First-principles data

Crystal & Space group & System & Method & Remark & Result \\
\hline
an extra Ge atom in organosilicate glass (SiCOH) with CH2 as a quarter of its bridges & - & charge +2, mean over cells' lowest sites & r²SCAN & the glass is a bond-switching model & Bader charge of Ge 1.43 e; net spin moment 0.0 μB \\
rutile GeO2 & P42/mnm & As on Ge's site next to a vacancy of O, charge -1, atom: Ge with 5 O at 1.91 to 1.96 Å, 1.8 Å from the defect & r²SCAN & the vacancy's electrons may be shared out unevenly & Bader charge of Ge (ground state) 1.98 e; change in the Bader charge of Ge (from the perfect crystal) -0.60 e \\